We ran r2SCAN on AsLaTi [#129] and found that its 4s orbital population per As atom (occupied states) is 1.5, its barycentre of the filled part of the As 4s band referenced to the Fermi energy is -11.18 eV, its 4p orbital population per As atom (occupied states) is 3.8 and its barycentre of the filled part of the As 4p band referenced to the Fermi energy is -3.35 eV. When Br2Ca3Cu2O4 [#139] is calculated with r²SCAN+rVV10, the in-plane (ab) hole effective mass is 0.34 m_0. We ran r²SCAN+rVV10 on BrF5Rb6 [#12] and found that its formation energy from the elements is -2.7 eV per atom. We ran r2SCAN on Pb5Rh4 [#69] and found that its formation energy from the elements is -0.1 eV per atom.